DFT results

## orthorhombic F7Ga2Rb in Cmmm
r2SCAN meta-GGA results
enthalpy of formation: -2.88 eV atom⁻¹

## monoclinic Ag4Se4Si in Cm
r2SCAN meta-GGA results
enthalpy of formation: -0.22 eV atom⁻¹

## tetragonal GaGeLaPd2 in P4/nmm
r²SCAN+rVV10 results
enthalpy of formation: -0.90 eV atom⁻¹

## Rb2Mg2BiAs in Imma
PET-OMat-S (machine-learned potential) results
enthalpy of formation: -0.53 eV atom⁻¹

## tetragonal AgCu5Ni in I4mm
HSE06 hybrid DFT results
remark: doubtful: it includes the strain energy of another functional's geometry
enthalpy of formation: 0.10 eV atom⁻¹

## rhombohedral AgIrLa2 in R-3m
HSE06 hybrid DFT results
remark: doubtful: it includes the strain energy of another functional's geometry
enthalpy of formation: -0.55 eV atom⁻¹

## orthorhombic Au7Ga2Zn2 in Imm2
MACE-MPA-0 (machine-learned potential) results
enthalpy of formation: -0.14 eV atom⁻¹

## monoclinic AlAs3In4P2 in Cm
HSE06 hybrid DFT results
enthalpy of formation: -0.40 eV atom⁻¹

## hexagonal As2CuPdSr2 in P-6m2
r²SCAN-L results
remark: doubtful: it includes the strain energy of another functional's geometry
enthalpy of formation: -0.95 eV atom⁻¹

## cubic Zr2C in Fd-3m
HSE06 hybrid DFT results
remark: doubtful: it includes the strain energy of another functional's geometry
enthalpy of formation: -0.79 eV atom⁻¹

## SnGeSe4 in C2/c
r²SCAN+D3(BJ) results
enthalpy of formation: -0.29 eV atom⁻¹

## hexagonal AlCuZr in P-6m2
r2SCAN meta-GGA results
enthalpy of formation: -0.43 eV atom⁻¹